CaFeP₂O₇ (P2₁/c) / r2SCAN+U / magnetic moment per atom 0.0 μ_B/atom
TlPa₂S₅ (I4/mcm) / r2SCAN+rVV10 / magnetic moment per atom 0.1 μ_B/atom